{"formula": "gas-phase dissociation SnMe2I2⁺ (rearranged) → SnMe2I⁺ + I", "xc": "ωB97M-V//ωB97X-D3(BJ)", "remark": "not checked against measurements", "reaction energy for dissociation at 0 K [eV]": 0.87}
{"formula": "gas-phase reaction [Nb(NH2)5]2 → 2 Nb(NH2)5", "xc": "a collision-limit estimate on ωB97M-V//PBE0-D3(BJ)", "remark": "not checked against measurements", "maximum possible log10 k∞ at 200 °C, k∞ in s⁻¹": 8.3, "maximum possible log10 k∞ at 300 °C, k∞ in s⁻¹": 10.6, "maximum possible log10 k∞ at 400 °C, k∞ in s⁻¹": 12.2}
{"formula": "InGaZnO₄ (IGZO)", "sg": "P2/m", "case": "defect pair of a native O interstitial and Sn substituting for Ga, Ga and Zn ordered in rows, charge 0, spin 1/2, about C1 symmetry, nucleus: Ga with 5 O at 1.84 to 2.06 Å, 1.84 Å from the atom with the most spin", "xc": "DD-PBE0 on HSE06 geometries", "remark": "this charge is never the stable one; the isotropic part lacks core polarization", "isotropic hyperfine parameter a(⁶⁹Ga) [MHz]": -65.6, "Ga-69 dipolar hyperfine constant A_dip (A∥ = A_iso + 2A_dip) [MHz]": 4.90}
{"formula": "TaBr3 adsorbed on Si-terminated TaSi2(10-12)", "xc": "rev-vdW-DF2", "remark": "the surface itself rearranges", "shortest Ta–Si bond length between adsorbate and surface [angstrom]": 2.58, "shortest Ta-Ta bond length at the adsorbate/surface interface [angstrom]": 2.96, "shortest Br–Ta bond length between adsorbate and surface [angstrom]": 2.72, "longest Ta–Br bond in the adsorbed species [angstrom]": 2.65}
{"formula": "ordered Hf₀.₅Zr₀.₅O₂", "sg": "Pc", "case": "Cr substituting for Hf, atomically ordered alloy, global-minimum geometry for each charge state q", "xc": "DFT (r2SCAN)", "remark": "not checked against measurements", "relaxation volume in charge state 0 [Å³]": -2.7}
{"formula": "aqueous conversion of [Ni(C5H10NO2S)(H2O)3]⁺ (octahedral, triplet, ligand bound by 1 amine N, 1 carboxyl O and 1 thioether S) to [Ni(C5H10NO2S)(H2O)2]⁺ (square pyramidal, triplet, ligand bound by 1 amine N, 1 carboxyl O and 1 thioether S)", "case": "balanced by liquid water; ligand, in any protonation state: L-methioninate", "xc": "ωB97M-V/SMD//B3LYP-D4 with no outer waters", "remark": "not checked against measurements", "change in standard Gibbs free energy at 25 °C [kJ mol⁻¹]": 24.9}
{"formula": "α-cristobalite SiO2(101) with 4.9 Si-H per nm²", "case": "surface Si atom (bonded to 4 O; 1.0 Å below the surface's top heavy atom; one of 4 alike)", "xc": "r²SCAN+rVV10", "d_min(Si–O) [angstrom]": 1.61, "longest Si–O bond length [angstrom]": 1.62}
{"formula": "amorphous multicomponent oxide with In, Ga and Zn cations in a mole ratio of 2:2:1", "case": "O atom (bonded to 1 In, 2 Ga and 1 Zn; 2.68 Å from the defect) at interstitial H (charge -1; as a hydroxyl; nearest metals Ga at 2.7 Å, Zn at 2.7 Å, In at 2.9 Å, In at 2.9 Å and In at 3.1 Å)", "xc": "HSE06 on r²SCAN geometries", "remark": "such values missed their lab check; a learned potential made the glass; metals trap two of the electrons, and in HSE06 such forms are almost never as stable as charge +1", "C_Q(¹⁷O) [MHz]": 2.43}